[r2SCAN] •C≡Si3 defect near the Al2O3/4H-SiC(0001) interface, 0.9 Å into the 4H-SiC from interface 2, the C face, (000-1), of 4H-SiC against Al2O3, total charge +1, reaction: C-H → bare C + H in a nearby bond (remark: one path at one site in one model; the bonds that change differ from those named; the same calculation in HSE06 missed its lab check): energy of the transition state relative to the neutral passivated site alone and a hole at the valence edge of 4H-SiC = 3.20 eV, energy of the final state relative to the neutral passivated site alone and a hole at the valence edge of 4H-SiC = 0.77 eV